{"compound": "Si2Sr", "space_group": "P-3m1, trigonal", "method": "r2SCAN", "first-neighbor distance r(Si–Si) [angstrom]": 2.43, "Sr–Si nearest-neighbor distance [angstrom]": 3.17}
{"compound": "CaLa2Se4", "space_group": "Cmcm", "method": "r²SCAN+rVV10", "Ca–Se nearest-neighbor distance [angstrom]": 2.90, "La–Se nearest-neighbor distance [angstrom]": 2.92}
{"compound": "DyRuAsO", "space_group": "P4/nmm", "method": "r2SCAN", "Dy–O nearest-neighbor distance [angstrom]": 2.26, "Ru–As nearest-neighbor distance [angstrom]": 2.41}
{"compound": "Bi6O16P2Zr", "space_group": "C2, monoclinic", "method": "r2SCAN", "P–O nearest-neighbor distance [angstrom]": 1.51, "Zr–O nearest-neighbor distance [angstrom]": 2.02, "Bi–O nearest-neighbor distance [angstrom]": 2.18}
{"compound": "Ca6ZnGa3", "space_group": "P21/m", "method": "r2SCAN", "Ca–Zn nearest-neighbor distance [angstrom]": 3.00, "Ca–Ga nearest-neighbor distance [angstrom]": 3.02, "first-neighbor distance r(Ga–Ga) [angstrom]": 3.11}
{"compound": "GaIrMgNi", "space_group": "F-43m, cubic", "method": "r2SCAN", "Mg–Ir nearest-neighbor distance [angstrom]": 2.59, "Mg–Ni nearest-neighbor distance [angstrom]": 2.59, "Ni–Ga nearest-neighbor distance [angstrom]": 2.59}
{"compound": "C26H16N6", "space_group": "P-1, triclinic", "method": "r²SCAN+rVV10", "C–H nearest-neighbor distance [angstrom]": 1.08, "C–N nearest-neighbor distance [angstrom]": 1.15, "first-neighbor distance r(C–C) [angstrom]": 1.39}
{"compound": "Nb14MoZn", "space_group": "P4/mmm", "method": "r2SCAN", "Nb–Mo nearest-neighbor distance [angstrom]": 2.80, "first-neighbor distance r(Nb–Nb) [angstrom]": 2.81, "Nb–Zn nearest-neighbor distance [angstrom]": 2.87}
{"compound": "InTiVF6", "space_group": "C2/c", "method": "r²SCAN+U", "Ti–F nearest-neighbor distance [angstrom]": 1.98, "V–F nearest-neighbor distance [angstrom]": 2.08, "In–F nearest-neighbor distance [angstrom]": 2.73}
{"compound": "Ca2Pd2P", "space_group": "Immm", "method": "r2SCAN", "Pd–P nearest-neighbor distance [angstrom]": 2.53, "Ca–Pd nearest-neighbor distance [angstrom]": 2.96}
{"compound": "K2LaS4U", "space_group": "P2/m, monoclinic", "method": "r²SCAN+rVV10", "U–S nearest-neighbor distance [angstrom]": 2.84, "La–S nearest-neighbor distance [angstrom]": 2.90, "K–S nearest-neighbor distance [angstrom]": 3.19}
{"compound": "ordered K2Sn0.5Si0.5S3", "space_group": "P1, triclinic", "method": "r²SCAN+rVV10", "Si–S nearest-neighbor distance [angstrom]": 2.08, "Sn–S nearest-neighbor distance [angstrom]": 2.33, "K–S nearest-neighbor distance [angstrom]": 3.08}
{"compound": "ordered Ba2.5Sr0.5Ga2", "space_group": "C2/m, monoclinic", "method": "r2SCAN", "first-neighbor distance r(Ga–Ga) [angstrom]": 2.62, "Sr–Ga nearest-neighbor distance [angstrom]": 3.33, "Ba–Ga nearest-neighbor distance [angstrom]": 3.37}
{"compound": "Co2Ni2Pt5", "space_group": "C2/m, monoclinic", "method": "r2SCAN", "first-neighbor distance r(Co–Co) [angstrom]": 2.61, "Co–Pt nearest-neighbor distance [angstrom]": 2.63, "Ni–Pt nearest-neighbor distance [angstrom]": 2.63, "first-neighbor distance r(Pt–Pt) [angstrom]": 2.63}
{"compound": "PdAg6Zn10", "space_group": "P-31m", "method": "r2SCAN", "Pd–Zn nearest-neighbor distance [angstrom]": 2.61, "Ag–Zn nearest-neighbor distance [angstrom]": 2.62, "first-neighbor distance r(Zn–Zn) [angstrom]": 2.63}
{"compound": "CoIr2Rh2", "space_group": "Immm, orthorhombic", "method": "r2SCAN", "first-neighbor distance r(Ir–Ir) [angstrom]": 2.57, "Co–Rh nearest-neighbor distance [angstrom]": 2.64}